* rhombohedral manganic chloride (MnCl$_3$) [R$\bar{3}$]: rev-vdW-DF2 density 2.987 g/cm³, mean distance to the nearest neighbour 2.372 Å, lattice constant a 6.055 Å, lattice constant c 16.95 Å, mean distance from the Mn site to its 6 nearest neighbours 2.372 Å
* monoclinic ordered Mg$_{0.25}$Hg$_{0.5}$Zn$_{0.25}$Se [C2]: DFT (PBEsol) density 6.321 g/cm³, mean distance to the nearest neighbour 2.549 Å, lattice constant a 8.377 Å, lattice constant b 24.13 Å, lattice constant c 5.914 Å, β of the conventional cell 134.8 °